r2SCAN on HSE06 geometries predicts that C on N's site next to Mg on B's site in BN in F-43m (charge +1, spin 1/2, about C1 symmetry, nucleus: B with 4 N at 1.53 to 1.56 Å, 1.53 Å from the atom with the most spin, mean of 2 alike) (remark: probably depends on the cell's size; in a test radical the isotropic part was over 25% off the all-electron value) has a ¹¹B Fermi contact term A_iso of -13.6 MHz and an axial part b of the boron-11 hyperfine tensor (where A∥ = a + 2b) of 1.20 MHz.